{"compound": "CsNa2SbSe4", "space_group": "I-42m, No. 121", "method": "DFT-PBEsol", "elastic modulus C13 [GPa]": 10.83, "elastic modulus C33 [GPa]": 20.64, "elastic modulus C44 [GPa]": 5.79, "isotropic Poisson ratio (VRH)": 0.323, "aggregate compressional wave velocity V_P [km/s]": 2.693, "transverse acoustic velocity v_T in polycrystalline form [km/s]": 1.377}
{"compound": "1T-PdSe2", "method": "optPBE-vdW", "elastic modulus C13 [GPa]": 35.35, "elastic modulus C33 [GPa]": 53.99, "elastic modulus C44 [GPa]": 10.14, "isotropic Poisson ratio (VRH)": 0.343, "aggregate compressional wave velocity V_P [km/s]": 3.374, "transverse acoustic velocity v_T in polycrystalline form [km/s]": 1.648}
{"compound": "CoRh4", "space_group": "I4/m, No. 87", "method": "DFT-r2SCAN", "elastic modulus C13 [GPa]": 199.0, "elastic modulus C33 [GPa]": 352.8, "elastic modulus C44 [GPa]": 161.4, "maximum site-projected spin moment [μ_B]": 2.243, "isotropic Poisson ratio (VRH)": 0.300, "aggregate compressional wave velocity V_P [km/s]": 5.858}
{"compound": "AuMn5", "space_group": "P-62m, No. 189", "method": "DFT-PBEsol", "elastic modulus C13 [GPa]": 158.0, "elastic modulus C44 [GPa]": 134.2, "maximum site-projected spin moment [μ_B]": 0.250, "isotropic Poisson ratio (VRH)": 0.297, "aggregate compressional wave velocity V_P [km/s]": 6.085, "transverse acoustic velocity v_T in polycrystalline form [km/s]": 3.272}
{"compound": "Mn2N", "space_group": "P-31m, No. 162", "method": "DFT-PBEsol", "elastic modulus C13 [GPa]": 170.3, "elastic modulus C33 [GPa]": 383.5, "elastic modulus C44 [GPa]": 137.0, "maximum site-projected spin moment [μ_B]": 1.654, "isotropic Poisson ratio (VRH)": 0.288, "aggregate compressional wave velocity V_P [km/s]": 7.090, "experiment": "Mn2N (orthorhombic, Pbcn): ordered moment = 1.6 μB (for Mn, 120 K)"}
{"compound": "Ag3Ta", "space_group": "Fm-3m, No. 225", "method": "DFT-HSE06", "elastic modulus C13 [GPa]": 142.4, "elastic modulus C33 [GPa]": 151.4, "elastic modulus C44 [GPa]": 99.79, "isotropic Poisson ratio (VRH)": 0.385}
{"compound": "ZrTiNi2Si2", "space_group": "P-4m2", "method": "N12", "elastic modulus C13 [GPa]": 109.1, "elastic modulus C33 [GPa]": 284.8, "elastic modulus C44 [GPa]": 84.22, "isotropic Poisson ratio (VRH)": 0.278, "aggregate compressional wave velocity V_P [km/s]": 6.984, "transverse acoustic velocity v_T in polycrystalline form [km/s]": 3.871}
{"compound": "AsITe", "space_group": "P3m1, No. 156", "method": "rev-vdW-DF2", "elastic modulus C13 [GPa]": 12.93, "elastic modulus C33 [GPa]": 30.27, "elastic modulus C44 [GPa]": 12.69, "isotropic Poisson ratio (VRH)": 0.242}
{"compound": "NiRuW2", "space_group": "P4/mmm, No. 123", "method": "DFT-r2SCAN", "elastic modulus C13 [GPa]": 220.8, "elastic modulus C33 [GPa]": 460.1, "elastic modulus C44 [GPa]": 174.6, "isotropic Poisson ratio (VRH)": 0.312}
{"compound": "Co2HfIn2Ir2Zr", "space_group": "P-4m2, No. 115", "method": "DFT-r2SCAN", "elastic modulus C13 [GPa]": 142.9, "elastic modulus C33 [GPa]": 241.2, "elastic modulus C44 [GPa]": 100.7, "maximum site-projected spin moment [μ_B]": 1.399, "atomic orbital magnetic moment (most magnetic element) [μ_B]": 0.035, "isotropic Poisson ratio (VRH)": 0.312}
{"compound": "NiSi", "space_group": "P4/mmm", "method": "DFT-r2SCAN", "elastic modulus C13 [GPa]": 173.2, "elastic modulus C33 [GPa]": 266.7, "elastic modulus C44 [GPa]": 9.43, "isotropic Poisson ratio (VRH)": 0.433, "aggregate compressional wave velocity V_P [km/s]": 6.024, "transverse acoustic velocity v_T in polycrystalline form [km/s]": 2.071}
{"compound": "I6MgNaY", "space_group": "P312, No. 149", "system": "on the lattice of NaMgBiI6", "method": "DFT-PBEsol", "elastic modulus C13 [GPa]": 7.58, "elastic modulus C33 [GPa]": 17.43, "elastic modulus C44 [GPa]": 5.20, "isotropic Poisson ratio (VRH)": 0.297, "aggregate compressional wave velocity V_P [km/s]": 2.272, "transverse acoustic velocity v_T in polycrystalline form [km/s]": 1.221}
{"compound": "BiCsSSe", "space_group": "R3m, No. 160", "method": "DFT-PBEsol", "elastic modulus C13 [GPa]": 26.22, "elastic modulus C33 [GPa]": 68.63, "elastic modulus C44 [GPa]": 24.31, "isotropic Poisson ratio (VRH)": 0.269, "aggregate compressional wave velocity V_P [km/s]": 3.297, "transverse acoustic velocity v_T in polycrystalline form [km/s]": 1.855}
{"compound": "CrIr2Zn", "space_group": "P4/mmm, No. 123", "method": "DFT-r2SCAN", "elastic modulus C13 [GPa]": 186.9, "elastic modulus C33 [GPa]": 332.8, "elastic modulus C44 [GPa]": 138.2, "isotropic Poisson ratio (VRH)": 0.284, "aggregate compressional wave velocity V_P [km/s]": 5.234, "transverse acoustic velocity v_T in polycrystalline form [km/s]": 2.875}
{"compound": "BeGe2MgP4", "space_group": "I-4, No. 82", "method": "DFT-r2SCAN", "elastic modulus C13 [GPa]": 58.86, "elastic modulus C33 [GPa]": 129.6, "elastic modulus C44 [GPa]": 61.67, "isotropic Poisson ratio (VRH)": 0.251, "aggregate compressional wave velocity V_P [km/s]": 6.739, "transverse acoustic velocity v_T in polycrystalline form [km/s]": 3.884}
{"compound": "GaNiPt2", "space_group": "P4/mmm, No. 123", "method": "DFT-PBEsol", "elastic modulus C13 [GPa]": 188.3, "elastic modulus C33 [GPa]": 291.3, "elastic modulus C44 [GPa]": 101.6, "maximum site-projected spin moment [μ_B]": 0.001, "isotropic Poisson ratio (VRH)": 0.331, "aggregate compressional wave velocity V_P [km/s]": 4.684}
{"compound": "LiNaS4Ta2", "space_group": "P-3m1, No. 164", "method": "DFT-PBEsol", "elastic modulus C13 [GPa]": 43.22, "elastic modulus C33 [GPa]": 143.5, "elastic modulus C44 [GPa]": 49.12, "isotropic Poisson ratio (VRH)": 0.227, "aggregate compressional wave velocity V_P [km/s]": 5.076, "transverse acoustic velocity v_T in polycrystalline form [km/s]": 3.016}
{"compound": "WRhNi2", "space_group": "P4/mmm", "system": "on the lattice of TaRhNi2", "method": "DFT-PBEsol", "elastic modulus C13 [GPa]": 200.5, "elastic modulus C33 [GPa]": 307.0, "elastic modulus C44 [GPa]": 128.8, "maximum site-projected spin moment [μ_B]": 0.000, "isotropic Poisson ratio (VRH)": 0.343, "aggregate compressional wave velocity V_P [km/s]": 5.283}
{"compound": "Zn2SSe", "space_group": "P3m1", "method": "DFT-PBEsol", "elastic modulus C13 [GPa]": 41.88, "elastic modulus C33 [GPa]": 135.7, "elastic modulus C44 [GPa]": 25.52, "isotropic Poisson ratio (VRH)": 0.311, "aggregate compressional wave velocity V_P [km/s]": 4.809, "transverse acoustic velocity v_T in polycrystalline form [km/s]": 2.519}
{"compound": "AsIn2LiS2", "space_group": "I-4m2, No. 119", "method": "DFT-PBEsol", "elastic modulus C13 [GPa]": 34.09, "elastic modulus C33 [GPa]": 45.19, "elastic modulus C44 [GPa]": 25.47, "isotropic Poisson ratio (VRH)": 0.302, "aggregate compressional wave velocity V_P [km/s]": 4.015, "transverse acoustic velocity v_T in polycrystalline form [km/s]": 2.137}
{"compound": "PdSc2Ti", "space_group": "P4/mmm, No. 123", "method": "DFT-PBEsol", "elastic modulus C13 [GPa]": 77.23, "elastic modulus C33 [GPa]": 122.3, "elastic modulus C44 [GPa]": 58.78, "isotropic Poisson ratio (VRH)": 0.303, "aggregate compressional wave velocity V_P [km/s]": 5.331, "transverse acoustic velocity v_T in polycrystalline form [km/s]": 2.833}
{"compound": "Cd3Zn2Se4Te", "space_group": "R3m", "method": "DFT-r2SCAN", "elastic modulus C13 [GPa]": 35.69, "elastic modulus C33 [GPa]": 95.84, "elastic modulus C44 [GPa]": 15.47, "isotropic Poisson ratio (VRH)": 0.343, "aggregate compressional wave velocity V_P [km/s]": 3.724, "transverse acoustic velocity v_T in polycrystalline form [km/s]": 1.823}
{"compound": "AuK3Na2O2Te", "space_group": "P-4m2, No. 115", "method": "DFT-PBEsol", "elastic modulus C13 [GPa]": 15.10, "elastic modulus C33 [GPa]": 70.41, "elastic modulus C44 [GPa]": 6.19, "isotropic Poisson ratio (VRH)": 0.312, "aggregate compressional wave velocity V_P [km/s]": 3.444, "transverse acoustic velocity v_T in polycrystalline form [km/s]": 1.799}
{"compound": "AsAu3H3La3Sb2", "space_group": "R3, No. 146", "method": "DFT-r2SCAN", "elastic modulus C13 [GPa]": 46.88, "elastic modulus C33 [GPa]": 103.5, "elastic modulus C44 [GPa]": 47.36, "isotropic Poisson ratio (VRH)": 0.274, "aggregate compressional wave velocity V_P [km/s]": 3.869, "transverse acoustic velocity v_T in polycrystalline form [km/s]": 2.160}